Ba2AgSbO6 (space group #87); DFT (PBEsol) (remark: doubtful); one-third of the trace of the high-frequency dielectric tensor: 8.279; isotropically averaged refractive index n(λ → ∞): 2.877
cassiterite (tin dioxide); DFT (PBEsol) (remark: doubtful); one-third of the trace of the high-frequency dielectric tensor: 4.655; isotropically averaged refractive index n(λ → ∞): 2.157; vs measured: electronic permittivity 3.9 (rutile), refractive index 2 (at 589 nm)
InGaB2N4 (space group P3m1); r2SCAN meta-GGA (remark: doubtful); one-third of the trace of the high-frequency dielectric tensor: 6.183; isotropically averaged refractive index n(λ → ∞): 2.487
Au3NbSeTe3 (space group #160); DFT (PBEsol) (remark: doubtful); one-third of the trace of the high-frequency dielectric tensor: 10.74; isotropically averaged refractive index n(λ → ∞): 3.277
rhombohedral KNbO3 (space group R3m), -2% biaxial strain in the (10-10) plane; DFT-LDA; one-third of the trace of the high-frequency dielectric tensor: 5.635; isotropically averaged refractive index n(λ → ∞): 2.374; vs measured: unstrained KNbO3 (Amm2): electronic permittivity 4.5 (single crystal, at 1060 nm, square of refractive index at 1.06 um), refractive index 2.23
B4P3Bi (space group #121); SOGGA11 (remark: doubtful); one-third of the trace of the high-frequency dielectric tensor: 12.74; isotropically averaged refractive index n(λ → ∞): 3.570
Tl3AsSe3 (space group R3m), +2.25% uniaxial strain along [1-100], other dimensions held; DFT (PBEsol) (remark: doubtful); one-third of the trace of the high-frequency dielectric tensor: 13.68; isotropically averaged refractive index n(λ → ∞): 3.699; vs measured: unstrained Tl3AsSe3 (R3m): refractive index 3.15 (single crystal, at 3390 nm, light polarised perpendicular to [100])
Li2InGaSe4 (space group #121); SOGGA (remark: doubtful); one-third of the trace of the high-frequency dielectric tensor: 7.825; isotropically averaged refractive index n(λ → ∞): 2.797
HfZrO6 (space group #6); AK13; one-third of the trace of the high-frequency dielectric tensor: 3.686; threshold energy for strong absorption (10 per micrometer): 5.843 eV; reflectance at 589 nm: 11.50 %; RI at 589 nm: 2.026; 589 nm extinction coefficient: 0.000; RI at 193 nm: 2.797
BaCdAsF (space group #129), uniaxial [001] strain of +1.5%, laterally clamped; DFT (PBEsol) (remark: doubtful); one-third of the trace of the high-frequency dielectric tensor: 8.643; isotropically averaged refractive index n(λ → ∞): 2.940
15R-zinc sulphide; r²SCAN+D3(BJ); one-third of the trace of the high-frequency dielectric tensor: 5.412; isotropically averaged refractive index n(λ → ∞): 2.326; birefringence Δn (ne − no): 0.010; vs measured: ZnS (wurtzite, P63mc): size of the birefringence 0.004 (single crystal, at 1400 nm); ZnS (zincblende, F-43m): electronic permittivity 5.35, refractive index 2.3
SrCaTi2N4 (space group #99); DFT (PBEsol) (remark: doubtful); one-third of the trace of the high-frequency dielectric tensor: 9.770; isotropically averaged refractive index n(λ → ∞): 3.126
Ga2Al2AsSb3 (space group #5); DFT (PBEsol) (remark: doubtful); one-third of the trace of the high-frequency dielectric tensor: 14.92; isotropically averaged refractive index n(λ → ∞): 3.863
SrSnS2 (space group R-3m); DFT (PBEsol) (remark: doubtful); one-third of the trace of the high-frequency dielectric tensor: 8.219; isotropically averaged refractive index n(λ → ∞): 2.867
aluminum antimonide (AlSb); r2SCAN meta-GGA; one-third of the trace of the high-frequency dielectric tensor: 10.21; isotropically averaged refractive index n(λ → ∞): 3.195; birefringence Δn (ne − no): 0.000; vs measured: electronic permittivity 10.2 (cubic), refractive index 3.1 (at 10000 nm, 300 K, transmission and reflectance)
MgTiIrGa (space group F-43m); HLE16 (remark: doubtful); one-third of the trace of the high-frequency dielectric tensor: 26.18; isotropically averaged refractive index n(λ → ∞): 5.116
Cs2CuAuCl6 (space group I4/mmm); GAM (remark: doubtful); one-third of the trace of the high-frequency dielectric tensor: 8.691; isotropically averaged refractive index n(λ → ∞): 2.948
double perovskite Ba2CdWO6, at a pressure of 12 GPa; DFT (PBEsol); one-third of the trace of the high-frequency dielectric tensor: 4.893; isotropically averaged refractive index n(λ → ∞): 2.212; birefringence Δn (ne − no): 0.000
CaZrIrAl (space group #216); DFT (PBEsol) (remark: doubtful); one-third of the trace of the high-frequency dielectric tensor: 22.78; isotropically averaged refractive index n(λ → ∞): 4.772
K3GaP2 (space group C2/c); DFT (PBEsol); one-third of the trace of the high-frequency dielectric tensor: 4.431; isotropically averaged refractive index n(λ → ∞): 2.105
Li6WO6 (space group #148), with the lattice vectors of Li6UO6; DFT-LDA; one-third of the trace of the high-frequency dielectric tensor: 3.219; isotropically averaged refractive index n(λ → ∞): 1.794; birefringence Δn (ne − no): -0.057
LiTaPtZn (space group F-43m); DFT (PBEsol) (remark: doubtful); one-third of the trace of the high-frequency dielectric tensor: 21.64; isotropically averaged refractive index n(λ → ∞): 4.652
MgZn3O4 (space group #6), uniaxial strain ∥ [001]: +0.75%; DFT (PBEsol) (remark: doubtful); one-third of the trace of the high-frequency dielectric tensor: 4.415; isotropically averaged refractive index n(λ → ∞): 2.101
HgZn3S4 (space group #156), under biaxial strain of +2% in the (0001) plane, other dimensions fixed; DFT (PBEsol) (remark: doubtful); one-third of the trace of the high-frequency dielectric tensor: 7.104; isotropically averaged refractive index n(λ → ∞): 2.665